First-principles data

According to r2SCANh, monoclinic HgAs2S4 (C2, #5) (species: O2, start: crystal) (remark: the crystal is unstable) has an energy given off on taking up O2 of 3.79 eV per molecule.